crystal & system & method & remark & ΔE$_{B}$(O 1s) with respect to the pristine-film O average [eV] \\
\hline
non-crystalline InGaZnO$_{4}$ & O atom (of a hydroxyl; neighbours Ga at 1.89 Å (which has 4 O), In at 2.25 Å (6 O); H at 0.987 Å; 0.99 Å from the defect) at interstitial H (charge -1; as a hydroxyl; nearest metals Ga at 2.5 Å, Ga at 2.7 Å, In at 2.8 Å, Ga at 3.2 Å and Zn at 3.2 Å) & r2SCAN ΔSCF & a learned potential made the glass; it may ionize in a larger cell; metals trap two of the electrons, and in HSE06 such forms are almost never as stable as charge +1; includes a lasting rearrangement of the glass; without the cell's charged background, about 0.2 eV higher per unit of positive charge & 1.24 \\